Calculated properties

[DFT (PBEsol)] (100)-oriented LaSbTe surface in P4/nmm, 4.4 Å thick layer: ionization energy = 4.8 eV
[hybrid DFT (HSE06)] In2SeTe, sheet (remark: doubtful): electron affinity = 4.0 eV
[DFT (PBE)] Pt5Pd2NiSi8 in Pm, Ga substituting for Si (site 1 of 8), 12.5% Ga: density of states within about 0.4 eV of the Fermi level = 0.253 states/eV per atom
[DFT (PBEsol)] (100)-oriented NiPdCoSi6 surface in Imm2, 3.8 Å thick layer: surface energy = 1.5 J/m²
[PBE+D3] 4H-tin(IV) sulfide in P6_3mc, two-dimensional structure, 1 layer thick: ionization energy = 6.8 eV; vs observed: SnS2 (P-3m1): ionisation energy = 6.44 eV (single crystal, 300 K, slight surface contamination, possible band bending, XPS)
[DFT (PBEsol)] Zn2SiGeN4 in Pc: mean distance from Ge to its 4 nearest neighbours = 1.861 Å, mean distance from Si to its 4 nearest neighbours = 1.754 Å
[DFT (PBE)] alpha-LiAlO2 in R-3m, Pb substituting for Al, under -0.75% of biaxial strain in the (0001) plane ({111} on the underlying cubic axes), 1 in 7: net spin moment of the cell = 1 μB, largest spin moment on one atom = 0.245 μB
[PBE+D3(BJ)] GaInS2 in P-3m1, neutral antisite gallium on the indium sublattice, (0001) biaxial strain ε = +0.75%, 32-atom cell, relative to the pure elements (remark: doubtful): formation energy = -0.3 eV
[HSEsol] IrSb3 in Im-3, Ru substituting for Ir, 1 in 8: calculated widest gap near the Fermi level = 0.343 eV, largest spin moment on one atom = 0.028 μB
[DFT (r2SCAN)] CdZnMg4O6 in Pm: bulk modulus = 165 GPa
[DFT (PBE)] (110)-oriented Mo2Ta surface in Fmmm, 5.3 Å thick layer: mean distance to the nearest neighbour = 2.543 Å, distance between the film's outermost nuclei = 3.587 Å, shortest distance between two atoms = 2.462 Å
[DFT (PBE)] (10-10)-oriented In3Ni2 surface in P-3m1, 3.8 Å thick layer: work function = 4.2 eV